DFT results

## Ru (space group P63/mmc, no. 194), Ar hopping between interstitial positions, at the highest saddle for diffusion in three dimensions, Ar next to 5 Ru
r²SCAN results
Bader charge of Ar: -0.29 e
Bader volume of Ar: 10.9 Å³

## Zr2Al2O7 in non-crystalline form, one Ar atom, at one cell's lowest site, centred 2.15 Å from the nearest atom of the undisturbed glass, closest contact Ar to O 2.60 Å, at rest
r²SCAN+rVV10 results
remark: a learned potential made the glass
Bader charge of Ar: -0.04 e
largest displacement of an atom of the glass: 0.51 Å
strain energy of the glass: 0.44 eV

## an extra Ar atom in amorphous TiN, in one cell, at the most stable site, with nearby atoms Ti 2.68, Ti 2.71, N 2.76, N 2.77, Ti 2.82, Ti 2.89, N 2.93, N 2.94, N 3.06, N 3.07, Ti 3.23, Ti 3.36, Ti 3.37 Å away
r²SCAN results
remark: a most stable site has a host atom moved to another place, and a lower one may have been missed; a learned potential made the glass
Bader charge of Ar: -0.15 e
rough partial volume of Ar: 9.0 Å³
largest displacement of a host atom (one of N): 4.75 Å